DFT results

Si3N4, primary N recoil, beta-Si3N4, struck atom on no threefold rotation axis, 3 bonds to Si, box of 182 atoms at 0 K, initial kinetic energy 27.1 eV directed along [-0.28 -0.4 0.68 1], 27° from the vector to a bonded atom, N atom 2.8 Å ahead and 0.5 Å off the recoil line, single simulation; r²SCAN molecular dynamics; PKA kinetic energy at t = 26.26 fs 5.53 eV; PKA kinetic energy at t = 39.96 fs 2.81 eV; PKA kinetic energy at t = 58.09 fs 1.31 eV; PKA kinetic energy at t = 88.11 fs 0.32 eV; PKA kinetic energy at t = 130.17 fs 0.32 eV; PKA kinetic energy at t = 196.84 fs 0.03 eV
Si in Fd-3m, recoiling Si atom, bonded to 4 Si, 144-atom cell at 0 K, kicked along [-0.17 -0.23 1], 39° from pointing at a bonded neighbour, on a line that passes 1.5 Å from the Si atom 1.8 Å ahead, one trajectory after a recoil of 20.6 eV; r²SCAN molecular dynamics; PKA kinetic energy at t = 3.81 fs 19.14 eV; PKA kinetic energy at t = 4.79 fs 18.31 eV; PKA kinetic energy at t = 7.89 fs 15.05 eV; PKA kinetic energy at t = 11.34 fs 12.15 eV; PKA kinetic energy at t = 16.41 fs 10.83 eV; PKA kinetic energy at t = 24.32 fs 10.23 eV
SiGe in F-43m, recoiling Si atom, bonded to 4 Ge, 144-atom cell at 0 K, kicked along [-1 -0.72 0.65], 11° from pointing at a bonded neighbour, on a line that passes 0.5 Å from the Ge atom 2.4 Å ahead, one trajectory after a recoil of 20.6 eV; r²SCAN molecular dynamics; PKA kinetic energy at t = 413.69 fs 0.75 eV; PKA kinetic energy at t = 621.56 fs 0.05 eV
SiC in F-43m, recoiling C atom, bonded to 4 Si, 184-atom cell at 0 K, kicked about 3° off [-1-1-1], 3° from pointing at a bonded neighbour, on a line that passes 0.1 Å from the Si atom 1.9 Å ahead, one trajectory after a recoil of 46.9 eV; r²SCAN molecular dynamics; PKA kinetic energy at t = 269.8 fs 0.26 eV